First-principles data

Y5Pd2Te2 in #64 by PBEsol => calculated bandgap 0.0 eV
Cd2In2S5 in #160 by HSE06 => calculated bandgap 1.3 eV
scheelite hafnium germanate by HSE06 => calculated bandgap 6.2 eV
ordered Mg0.75Hg0.25O in #221 by HSE06 => calculated bandgap 0.2 eV
NbVO5 in #129 by DD-RSH-CAM with spin-orbit coupling => calculated bandgap 4.2 eV
geikielite (magnesium titanate) in #148 by r2SCAN+U => calculated bandgap 4.2 eV [measured: band gap 3.7 eV (298 K)]
Ca9Sn3O2 in P-3m1, start: HSE06 by GW (G0W0@HSE06) => calculated bandgap 0.8 eV
Ba4Bi2O in #107, start: r²SCAN by GW (G0W0@r2SCAN) => calculated bandgap 1.4 eV
NdCuAg in #12 by r2SCAN (remark: 4f levels left out) => calculated bandgap 0.0 eV
CaCd4Te5 in #156 by G0W0 with spin-orbit coupling => calculated bandgap 1.7 eV
PbMg7Zn56O64 in #8 by HSE06 => calculated bandgap 1.9 eV
beta-NaFeO2-type magnesium silicon nitride, start: r²SCAN by GW (G0W0@r2SCAN) => calculated bandgap 6.3 eV [measured: band gap 5.6 eV (X-ray emission and absorption)]
orthorhombic perovskite bismuth indate in #33 by DD-RSH-CAM with spin-orbit coupling => calculated bandgap 4.4 eV
Sr2CuO2Cl in R-3m by HSE06 => calculated bandgap 4.2 eV
Cd3Zn12RuSe16 in I-42m by r2SCAN => calculated bandgap 0.3 eV
Mg4Nb2O9 in P-3c1 by HSE06 => calculated bandgap 5.4 eV